Calculated properties

With r2SCAN+U, we obtain for a random alloy of MgV0.5Cr1.5O4 (Fd-3m) a formation energy of -2.64 eV/atom.
Calculations on ScTl4Br7 (C2/m) with r2SCAN+rVV10 yield a nearest neighbours (Sc–Br) of 2.63 Å and a nearest neighbours (Tl–Br) of 2.96 Å.
With HSE, we obtain for a substitutional O impurity at the As site (O_As) in Ga4ZnAs4S (R3m) (Wyckoff site 3a, x = 0, y = 0, z = 0.95) a transition level above valence band (+1/0) of 1.32 eV, a transition level below conduction band (+1/0) of 0.11 eV, a transition level above valence band (0/-1) of 1.35 eV and a transition level below conduction band (0/-1) of 0.07 eV.
With r²SCAN, we obtain for a dilute Cu impurity in Pt3Ni (P4/mmm) (remark: it replaces Pt; with a chemical potential of -0.03 eV for the replaced atom) a heat of solution from its element of -0.26 eV.
With r2SCAN with HSE06 band edges, we obtain for an In-on-Mo antisite defect (In_Mo) in MoIn6O12 (R-3) (remark: further charges may be stable) a unpaired electrons (charge 0) of 1, a unpaired electrons (charge -2) of 1 and a unpaired electrons (charge -3) of 0.00.
Calculations on a substitutional C impurity at the O site (C_O) in SnO (tin monoxide) (Pmn21) with HSE (remark: further charges may be stable) yield a transition level above valence band (+4/+3) of 0.03 eV, a transition level below conduction band (+4/+3) of 2.05 eV, a transition level above valence band (+3/+2) of 0.25 eV, a transition level below conduction band (+3/+2) of 1.83 eV, a transition level above valence band (+2/+1) of 0.50 eV and a transition level below conduction band (+2/+1) of 1.58 eV.
Calculations on a missing Ag atom (V_Ag) in Ag2GeTeS2 (Imm2) (optimal growth conditions for forming the defect) with r2SCAN+rVV10 with HSE06 band edges yield a formation energy with Fermi level in mid gap of 0.38 eV.
Calculations on an interstitial H atom (H_i) in ordered CdTe0.25Se0.75 (Pmm2) (optimal growth conditions for forming the defect) with r2SCAN+rVV10 with HSE06 band edges (remark: further charges may be stable) yield a formation energy with Fermi level in mid gap of 1.58 eV.
With HSE, we obtain for a (110)-oriented GaScAg2Se4 surface (I-4) (outermost layer AgGaSe2, subsurface Se, from the bulk band edges) an electron affinity of 4.14 eV.
Calculations on a substitutional F impurity at the O site (F_O) in ε-bismuth oxide (Wyckoff position 4c at (0.25, 0.25, 0.49), growth conditions giving the defect its lowest formation energy) with r2SCAN with HSE06 band edges yield a formation energy with Fermi level in mid gap of -0.33 eV.
Calculations on the (10-10) surface of YbCuSi (P63/mmc) (ending in half a plane of Yb over CuSi) with r²SCAN yield a tensile surface stress averaged over directions of -0.5 N/m.
Calculations on AgRb2As3Se6 (P21/c) with r2SCAN+rVV10 yield an energy above hull of 0.0 meV/atom, a cohesive energy of 3.06 eV/atom and a density of 4.64 g/cm³.
With r²SCAN, we obtain for a (001)-oriented V3B4 surface (Immm) (outermost layer V, subsurface B) a surface energy of 3.80 J/m2.
With r2SCAN+rVV10 with HSE06 band edges, we obtain for a substitutional Te impurity at the Br site (Te_Br) in Nb4CsBr11 (Pmma) (Wyckoff position 4j (0.09, 0.5, 0.22), chemical potential limit giving the lowest defect formation energy) a formation energy with Fermi level at valence band top (charge +1) of 0.06 eV, a formation energy with Fermi level at valence band top (charge 0) of 0.13 eV and a formation energy with Fermi level at valence band top (charge -1) of 1.05 eV.
With r2SCAN with HSE06 band edges, we obtain for a substitutional Cl impurity at the O site (Cl_O) in wollastonite-1A (calcium metasilicate) (most favourable growth environment for this defect, position 2i, (x, y, z) = (0.24, 0.63, 0.52)) a formation energy with Fermi level at valence band top (charge +1) of -1.70 eV, a formation energy with Fermi level at valence band top (charge 0) of 3.33 eV, a formation energy with Fermi level at valence band top (charge -1) of 8.12 eV, a formation energy with Fermi level at valence band top (charge -2) of 15.14 eV and a formation energy with Fermi level at valence band top (charge -3) of 21.85 eV.
Calculations on a (11-20)-oriented TaInMg2O6 surface (R3) (outermost layer O, subsurface 2 O, from the bulk band edges) with HSE yield an electron affinity of 2.45 eV.